DFT results

- Sc8Ag2Zn (space group C2/m): r2SCAN density of states at the Fermi level 0.41 per eV per atom
- LaNi2Zn2 (space group I4/mmm): r2SCAN density of states at the Fermi level 0.55 per eV per atom